Task: estimate the r²SCAN+rVV10 result for the reaction [C4H9S]* + Ru(tmm)(CO)3 → [C4H9S]Ru(tmm)(CO)2* + CO (Ru(tmm)(CO)3 = tricarbonyl(trimethylenemethane)ruthenium) at a full inhibitor layer of butanethiol (bound by BuSH + OH* → C4H9S* + H2O; 5.2 per nm²), less one molecule per cell, on amorphous InGaZnO₄ with 6.9 OH/nm² (simulation cell cross-section 1.16 nm²) (remark: not checked against measurements; one patch of a glass that a learned potential made; the separated products may be too high; the slab has a lower form).
Answer: reaction energy from the separated reactants to the separated products 1.14 eV

Task: estimate the r²SCAN+rVV10 result for the reaction O-H* + (O)2Si(OEt)2* → (O)3Si(OEt)* + EtOH (later ligand exchange; following O-H* + Si(OEt)4 → O-Si(OEt)3* + EtOH and then O-H* + O-Si(OEt)3* → (O)2Si(OEt)2* + EtOH; the grafted Si is bonded to two O of the surface) on amorphous SiO₂ with 4.1 OH/nm² (periodic surface cell, 1.45 nm²) (remark: one patch of a glass that a learned potential made).
Answer: ZPVE correction to the activation barrier -0.04 eV

Task: estimate the r²SCAN on r²SCAN+rVV10 geometries result for one N2 molecule in a-Si:H (10% H, H₁₂Si₁₀₈ cell) (min.-energy site, 1 cell, d(center–nearest atom) = 2.77 Å in pristine glass, min. contact d(N···Si) = 2.77 Å) (remark: not checked against measurements; a learned potential made the glass; for the intact gas, which may also react with the glass).
Answer: E(host + dissolved gas) − E(host) − E(free gas) 0.71 eV

Task: estimate the HSE06 ΔSCF on r²SCAN+rVV10 geometries result for a surface O atom (bonded to 3 Hf, and to Hf of the adsorbate; 1.1 Å below the adsorbate-free surface's top heavy atom) beside intact adsorbed Hf(NMe2)4 on OH-terminated m-HfO₂(1̄11) (terminal OH: 2.3 nm⁻², bridging OH: 2.3 nm⁻²) (0.76 nm⁻² coverage) (remark: its lab check passed, but had no case like this; at best metastable, as a reacted form is lower).
Answer: O 1s XPS binding energy referred to the vacuum level of the surface before adsorption and calibrated to a single measured peak 535.19 eV and ΔBE(O 1s) vs. the substrate peak -0.01 eV

Q: What does r2SCAN meta-GGA give for substitutional Si on the Ga site next to a H interstitial defect in CuAu-type In₀.₅Ga₀.₅As (In and Ga in alternate (001) planes (the real alloy is mostly random), charge 0, Cs symmetry, local vibrational mode: the highest of 5, mainly a stretch of Si-H) (remark: the neighbours' giving way would lower it by roughly 1%)?
A: The 1D anharmonic fundamental frequency along this mode is 1859 cm-1, the anharmonic v = 0 → 2 transition wavenumber is 3632 cm-1, the anharmonic v = 0 → 1 transition wavenumber on deuteration (H → D) is 1352 cm-1, the hydrogen-to-deuterium ratio of anharmonic vibrational wavenumbers is 1.375 and the percentage change in wavenumber from harmonic to anharmonic is -4.5 %.

Task: estimate the r²SCAN ΔSCF on r²SCAN+rVV10 geometries result for a Si atom (bonded to 3 H, and to 2 Ni of the surface) of intact adsorbed SiH3 on pristine NiAl (110) facet (1.08 nm⁻² coverage) (remark: not checked against measurements).
Answer: Si 2p3/2 chemical shift from silicon bonded to 4 H in the free SiH₄ molecule, vacuum-referenced by adding the adsorbate-free surface's work function -2.60 eV, initial-state Si 2p3/2 binding energy shift (vs. Si bound to 4 H in gaseous SiH₄, work function of the adsorbate-free surface added) 0.97 eV and screening contribution to the Si 2p3/2 binding energy shift with respect to Si bound to 4 H in gaseous SiH₄, with the work function of the adsorbate-free surface added -3.57 eV

Q: What does rev-vdW-DF2 give for CCHCCHO on the (101̄1) surface of ruthenium (remark: this method missed its lab check)?
A: The formation energy referenced to gas-phase CH₄, H₂O and H₂ is 3.56 eV.

Task: estimate the optB88-vdW//rev-vdW-DF2 result for SiH3N(C(CH3)(NCH3))(CH3) adsorbed on Si-terminated IrSi(011) (axes b < a < c) (remark: the same calculation in rev-vdW-DF2 missed its lab check on binding energies; some starts fell apart, so it may be short-lived).
Answer: harmonic Gibbs free energy of adsorption at 10 Pa and 200 °C -0.33 eV, harmonic Gibbs free energy of adsorption at 10 Pa and 300 °C -0.04 eV and harmonic Gibbs free energy of adsorption at 10 Pa and 400 °C 0.26 eV

Q: What does r²SCAN on HSE06 geometries give for substitutional N on the O site next to substitutional N on the O site in corundum (aluminum(III) oxide) (charge +2, spin 1, about C1 symmetry, nucleus: N with 1 N at 1.28 Å and 3 Al at 1.94 to 2.25 Å, part of the defect and with the most spin) (remark: in a test radical the isotropic part was over 25% off the all-electron value)?
A: The isotropic ¹⁴N hfcc is 19.6 MHz and the axial part b of the ¹⁴N hyperfine interaction (A∥ = a_iso + 2b) is -11.2 MHz.

Task: estimate the rev-vdW-DF2//r²SCAN+rVV10 result for the etch step (*Si)SiF3 + HF(g) + H2O(g) → *SiH + H2O(g) + SiF4(g) (HF breaking the last Si-Si back bond, with H2O as the proton's relay; once the site has reacted with 2 HF) on mono-H-terminated Si(111), one H per top-layer Si (1.15 nm^2 surface supercell) (remark: not checked against measurements; a better way to the gas may need less; the product probably lies well above its usual form).
Answer: ΔE_des for both gaseous products 0.46 eV

Task: estimate the GGA-PBEsol result for wurtzite GaN with Zn on 16.7% of the cation sites and Zr on 16.7% of the cation sites (stress-free, one quasi-random Ga32Zn8Zr8N48 cell) (remark: not checked against measurements).
Answer: low-frequency dielectric constant for E ⊥ c, clamped cell 12.00 and static dielectric constant along c at fixed strain 16.06

Q: What does r²SCAN+rVV10 give for the etch step F2(g) → F (near the surface, with no covalent bond to it) + F (on 1 B) (F2 breaking its F-F bond) on monolayer h-BN (supercell cross-section 1.35 nm²) (remark: not checked against measurements; a structure isn't fully relaxed)?
A: The reaction energy from separated reactants to product is -0.39 eV.